DFT results

Task: estimate the PBEsol on r²SCAN+rVV10 geometries result for a free-standing (100) film of 8 cation layers cut from tetragonal (P42/nmc) Hf0.5Zr0.5O2 (indexed on a 3.6 × 3.6 × 5.2 Å cell, Hf and Zr in alternate planes, with 1 HF taken up on each face per 37 Å² cell) (remark: not checked against measurements).
Answer: E<sub>rel</sub> of the parent crystal (reference: bulk monoclinic P21/c) 106.7 meV per cation